First-principles data

compound	symmetry	system	theory	remark	result
L12 AgPd<sub>3</sub>	-	-	r²SCAN	-	cell volume per atom 15.4 A^3/atom
AuRb<sub>5</sub>O<sub>2</sub>Te	P4/mmm, no. 123	lattice fixed to that of Rb<sub>5</sub>AgO<sub>2</sub>Te	HISS	without LO-TO splitting	ω<sub>max</sub>(Γ) 599 cm-1
NiCoHfSi<sub>2</sub>	I-4m2, no. 119	-	r2SCAN+SOC	-	electronic density of states near the Fermi level (within about 0.2 eV) 0.379 states/eV per atom; largest local spin magnetic moment μ<sub>spin</sub> 0.915 μB; max. abs. orbital moment on a single atom 0.042 μB
AlCu<sub>3</sub>	P6<sub>3</sub>/mmc, no. 194	-	r²SCAN	-	theoretical E<sub>gap</sub> 0.00 eV